Simulation summary

Calculations on Fe4Pt4NiPd3 in P1 with DFT-PBEsol (remark: doubtful: it includes the strain energy of another functional's geometry) yield an energy of mixing from FePtNi and FePtPd in the Cm structure of 17.66 meV/atom.